Within HSE, Al4P3As (space group No. 121) (+2.4% uniaxial deformation along [001], cell otherwise fixed) is found to have a calculated bandgap of 2.1 eV.
Within HSE, SrCa5P3At3 (space group No. 8) (under an applied pressure of 4.5 GPa) is found to have a calculated bandgap of 2.2 eV.
TiW2C2 (space group Immm) was studied in HSEsol+SOC, where its calculated bandgap equals 0.0 eV.
Within HSE, Ba2AgMg (space group Amm2) is found to have a calculated bandgap of 0.0 eV.
Within HSE, MgBeC4 (space group Cmmm) is found to have a calculated bandgap of 3.2 eV.
Ti3Ru3IrRh2Al3 (space group No. 44) was studied in HSE, where its calculated bandgap equals 0.5 eV.
Within GGA-PBEsol, zinc blende cadmium(II) selenide (space group No. 216) ((110) in-plane biaxial strain of -2%) is found to have a calculated bandgap of 0.4 eV. When unstrained CdSe (sphalerite, F-43m) is measured, the band gap is 1.7 eV (300 K, direct).
Within SCAN, ZrNiGe (space group No. 62) is found to have a calculated bandgap of 0.0 eV.
Within r²SCAN0, InGa2Sb3 (space group No. 186) is found to have a calculated bandgap of 1.1 eV.
Within vdW-DF-cx, ZrTa2Pd3Zn6 (space group No. 44) is found to have a calculated bandgap of 0.0 eV.
LiK2BiCl6 (space group R3) (on the lattice of LiAg2BiCl6) was studied in HSE, where its calculated bandgap equals 4.7 eV.
CuHgAl4 (space group No. 123) was studied in WC, where its calculated bandgap equals 0.0 eV.
Y4S2TeSeH4 (space group No. 12) (lattice fixed to that of La4S2TeSeH4) was studied in DD-r²SCANH, where its calculated bandgap equals 2.9 eV.
Within GGA-PBEsol, Ba2SrLaO4 (space group C2/m) is found to have a calculated bandgap of 0.0 eV.
Within HSE, HgAlTlSnBr4 (space group No. 8) is found to have a calculated bandgap of 0.8 eV.
Within HSE, Nb2AuC (space group No. 160) is found to have a calculated bandgap of 0.0 eV.